Simulation summary

clean Al(111) surface, surface Al atom (bonded to 9 Al, and to N of the adsorbate; 0.3 Å above the adsorbate-free surface's top heavy atom) beside intact adsorbed aniline, adsorbed at a surface density of 0.91 × 10¹⁴ per cm² | r2SCAN+rVV10 | Al-Al bond length (min) 2.84 Å | maximum Al–Al bond length 3.02 Å | aluminum–nitrogen bond distance to the adsorbate 2.20 Å